Simulation summary

thermal atomic layer deposition of Ni on Ni(111) from Ni(CO)4 and (CH3)3CNH2, with Ni(CO)4 dosed first, doses: 10 Pa for 2 s then 100 Pa for 10 s, with 5 s purges
functional: a mean-field microkinetic model on r2SCAN+rVV10//rev-vdW-DF2 (worse than guessing on published processes)
remark: this model missed its lab check; the model has no sink for the precursor's carbon, so any that stays limits growth; unlimited, CVD-like growth from an endless supply of gas, with solid C favoured
net Ni growth per cycle (100 °C): 0.99 atoms/nm²
net Ni growth per cycle (200 °C): 420 atoms/nm²
net Ni growth per cycle (300 °C): 9700 atoms/nm²